With SevenNet-l3i5 (machine-learned potential), we obtain for Rh$_8$Cu [I4/mmm] a Voigt–Reuss–Hill shear modulus of 95.83 GPa, a Young's modulus E in the Hill approximation of 254.1 GPa, a c$_{11}$ of 404.0 GPa, a c$_{12}$ of 119.2 GPa, a c$_{13}$ of 207.6 GPa and a c$_{33}$ of 313.6 GPa.
Calculations on TbPdC$_2$ [Amm2] with SevenNet-0 (machine-learned potential) yield a Voigt–Reuss–Hill shear modulus of 43.85 GPa, a Young's modulus E in the Hill approximation of 118.2 GPa, a VRH Poisson's ratio of 0.347, a v$_L$ (polycrystal) of 4.664 km s⁻¹, a transverse elastic wave velocity in the polycrystal of 2.255 km s⁻¹ and a Debye characteristic temperature from elastic data of 313.6 K.
With PET-OMat-S (machine-learned potential), we obtain for Nb$_3$Ru$_4$Ti [I4/mmm] a Voigt–Reuss–Hill shear modulus of 71.51 GPa, a Young's modulus E in the Hill approximation of 193.6 GPa, a c$_{11}$ of 308.9 GPa, a c$_{12}$ of 178.7 GPa, a c$_{13}$ of 178.0 GPa and a c$_{33}$ of 293.6 GPa.
With DFT-r2SCAN, we obtain for NbMnAl [P6$_3$/mmc] (remark: doubtful) a Voigt–Reuss–Hill shear modulus of 70.45 GPa, a Young's modulus E in the Hill approximation of 177.9 GPa, a c$_{11}$ of 253.6 GPa, a c$_{12}$ of 87.94 GPa, a c$_{13}$ of 56.19 GPa and a c$_{33}$ of 222.5 GPa.
Calculations on Nb6W [C2/m] with PET-OMat-S (machine-learned potential) yield a Voigt–Reuss–Hill shear modulus of 13.55 GPa, a Young's modulus E in the Hill approximation of 39.66 GPa, a VRH Poisson's ratio of 0.464, a v$_L$ (polycrystal) of 4.524 km s⁻¹, a transverse elastic wave velocity in the polycrystal of 1.176 km s⁻¹ and a Debye characteristic temperature from elastic data of 152.6 K.
Calculations on Ti$_2$Pd$_2$GeSi [Pmc2$_1$] with DFT-r2SCAN yield a Voigt–Reuss–Hill shear modulus of 84.31 GPa, a Young's modulus E in the Hill approximation of 217.1 GPa, a VRH Poisson's ratio of 0.288, a v$_L$ (polycrystal) of 6.138 km s⁻¹, a transverse elastic wave velocity in the polycrystal of 3.351 km s⁻¹ and a Debye characteristic temperature from elastic data of 450.3 K.
Calculations on CsRb$_3$P$_2$Br$_{10}$ [Pmm2] with PET-MAD-S 1.6 (machine-learned potential) yield a Voigt–Reuss–Hill shear modulus of 5.17 GPa, a Young's modulus E in the Hill approximation of 13.37 GPa, a VRH Poisson's ratio of 0.293, a v$_L$ (polycrystal) of 2.230 km s⁻¹, a transverse elastic wave velocity in the polycrystal of 1.207 km s⁻¹ and a Debye characteristic temperature from elastic data of 120.8 K.
With MACE-MPA-0 (machine-learned potential), we obtain for In3NiAl3Ge2 [P-62m] a Voigt–Reuss–Hill shear modulus of 8.64 GPa, a Young's modulus E in the Hill approximation of 24.76 GPa, a c$_{11}$ of 73.76 GPa, a c$_{12}$ of 68.52 GPa, a c$_{13}$ of 44.54 GPa and a c$_{33}$ of 90.40 GPa.